Computed values

gas-phase reaction CoCp(CO)2 + SiF(OSiH3)3 → CoF(CO)2 + Si(OSiH3)3(cyclo[CHCHCHCHCH]), second reactant: a molecular model of a fluoride; surface modeled: silica; ωB97X-D3(BJ) (remark: another of the model's groups binds in the highest saddle, which may lie too low); entropy change at 298 K and 1 bar from the separated reactants to the singlet activated complex of step 1 of 2: -237.9 J/(mol K); zero-point correction to the barrier measured from the separated reactants for step 1 of 2 on the singlet pathway: 1.5 kJ/mol